Computed values

Zn₃In₂F₈ [#12], 300 K / r2SCAN+rVV10 / κL,c 2.2 W/(m·K)
rhombohedral bismuth iodide, 300 K / r2SCAN+rVV10 / κL along a 0.61 W/(m·K) / κ_lat (b axis) 0.61 W/(m·K) / κL,c 0.31 W/(m·K)
KPrSiSe₄ [#4], 600 K / r2SCAN+rVV10 / κL along a 0.52 W/(m·K) / κ_lat (b axis) 0.49 W/(m·K) / κL,c 0.31 W/(m·K)
Y₂MnS₄ [#227], 300 K / r2SCAN meta-GGA / phonon thermal conductivity (κph) 7.6 W/(m·K) / lattice thermal conductivity κ_pure of isotopically pure material 7.6 W/(m·K) / κL at 100 nm grain size 3.3 W/(m·K) / phonon thermal diffusivity Dph 4.8 mm²/s / isochoric volumetric heat capacity 1.57 MJ/(m³ K) / heat-capacity-weighted anharmonic linewidth-to-frequency ratio in percent 1.5
Mg3Hf2ZrN6 [C2/m], at 600 K / r2SCAN meta-GGA / κL along a 6.7 W/(m·K) / κ_lat (b axis) 6.3 W/(m·K) / κL,c 4.6 W/(m·K)
SrMgSe₂ [#166], 600 K / r2SCAN+rVV10 / κL along a 1.6 W/(m·K) / κ_lat (b axis) 1.6 W/(m·K) / κL,c 2.3 W/(m·K)
BaGaAlS₄ [#125], 300 K / r2SCAN+rVV10 / κL along a 2.7 W/(m·K) / κ_lat (b axis) 2.7 W/(m·K) / κL,c 8.1 W/(m·K)
Zn₂CrN₃ [#36], 600 K / r2SCAN meta-GGA / phonon thermal conductivity (κph) 10 W/(m·K) / lattice thermal conductivity κ_pure of isotopically pure material 11 W/(m·K) / κL at 100 nm grain size 5.5 W/(m·K) / phonon thermal diffusivity Dph 3.1 mm²/s / isochoric volumetric heat capacity 3.38 MJ/(m³ K) / heat-capacity-weighted anharmonic linewidth-to-frequency ratio in percent 3.3